Calculated properties

formula	space group	case	method	remark	E$_f$ [eV]
Co$_6$AlGe	P4/mmm	neutral cobalt-site vacancy (site 2 of 3), 32-atom supercell, referenced to the pure elements	r2SCAN	doubtful: it includes the strain energy of another functional's geometry	1.79
FeNi$_2$S$_4$	I4$_1$/amd	neutral iron-on-sulfur antisite defect, 28-atom supercell, referenced to the pure elements	PBEsol	-	3.27
ordered In$_{0.125}$Ga$_{0.875}$As$_{0.25}$Sb$_{0.75}$	P1	neutral arsenic-site vacancy (next to 2 Ga and 2 In), 32-atom supercell, referenced to the pure elements	PET-MAD-S 1.6 (machine-learned potential)	-	2.69
In4Al3P4As3	P1	neutral In vacancy (site 1 of 4), 28-atom cell, from the pure elements	r2SCAN	-	4.32
Hf$_4$TiCN$_4$	I4/m	neutral interstitial carbon, 30-atom supercell, referenced to the pure elements	SevenNet-0 (machine-learned potential)	-	2.34
Co3Pd	P4/mmm	neutral O interstitial, 32-atom cell, Co-rich	r2SCAN	-	1.75
BaMg2AgIn	I4mm	neutral Mg vacancy, 45-atom cell, from the pure elements	HSE06	doubtful: it includes the strain energy of another functional's geometry	0.97
HfSnO$_4$	I$\bar{4}$m2	neutral oxygen-site vacancy (next to 1 Hf and 2 Sn), 30-atom supercell, referenced to the pure elements	MACE-MPA-0+D3(BJ) (machine-learned potential)	-	4.52
MnFe$_4$Pt$_3$Ni$_4$	Pmmm	neutral nickel-site vacancy (next to 6 Fe, 2 Ni and 4 Pt), 48-atom supercell, referenced to the pure elements	PBEsol	-	1.99
Co$_7$Cu	Fm$\bar{3}$m	neutral copper-site vacancy, Cu-rich case, periodic cell with 32 atoms	r²SCAN+rVV10	-	1.33
Ga$_9$NAs$_8$	P31m	neutral arsenic-site vacancy (site 3 of 3), 36-atom supercell, referenced to the pure elements	LDA	doubtful: it includes the strain energy of another functional's geometry	2.78
Fe2Pd6Au	Fmmm	neutral Pd vacancy (next to 2 Au, 2 Fe and 8 Pd), 27-atom cell, from the pure elements	r²SCAN+rVV10	doubtful: it includes the strain energy of another functional's geometry	1.57
Hf$_2$V$_3$Rh	R$\bar{3}$m	neutral rhodium-on-hafnium antisite defect, 24-atom supercell, referenced to the pure elements	MS0	doubtful: it includes the strain energy of another functional's geometry	0.87
Hf$_3$Pt$_2$NiAl$_3$	P31m	neutral platinum-site vacancy, 27-atom supercell, referenced to the pure elements	MACE-MPA-0 (machine-learned potential)	-	3.59
ScCoIn$_5$	P4/mmm	neutral indium-site vacancy (11-fold site), 28-atom supercell, referenced to the pure elements	LDA	doubtful: it includes the strain energy of another functional's geometry	1.21
YAuBi$_2$	P4/mmm	neutral bismuth-site vacancy, 32-atom supercell, referenced to the pure elements	HSE06	doubtful: it includes the strain energy of another functional's geometry	0.17
CsTe$_2$O$_6$	Fd$\bar{3}$m	neutral tellurium-site vacancy, 36-atom supercell, referenced to the pure elements	HSE06	doubtful: it includes the strain energy of another functional's geometry	9.10
Sc$_2$HfTaC$_4$	P2/m	neutral scandium-on-hafnium antisite defect, 32-atom supercell, referenced to the pure elements	r2SCAN	-	1.65
MgZr$_2$N	R3m	neutral magnesium-site vacancy, 28-atom supercell, referenced to the pure elements	HSE06	doubtful: it includes the strain energy of another functional's geometry	2.41
Sc$_4$C$_2$SbP	P$\bar{6}$m2	neutral interstitial antimony, 32-atom supercell, referenced to the pure elements	LDA	doubtful: it includes the strain energy of another functional's geometry	0.55
ScIn$_2$CrS$_6$	R3	neutral scandium-on-indium antisite defect (site 1 of 2), 40-atom supercell, referenced to the pure elements	PBEsol	-	-3.29
LaRhPdSi$_2$	I$\bar{4}$m2	neutral interstitial silicon, 25-atom supercell, referenced to the pure elements	PBEsol	-	2.59
TaPt$_2$SSe$_5$	P3m1	neutral selenium-site vacancy (site 5 of 5), 36-atom supercell, referenced to the pure elements	rev-vdW-DF2	doubtful: it includes the strain energy of another functional's geometry	1.66
Ba$_8$Pd$_3$Cu	R$\bar{3}$m	neutral palladium-site vacancy, 24-atom supercell, referenced to the pure elements	HSE06	doubtful: it includes the strain energy of another functional's geometry	1.43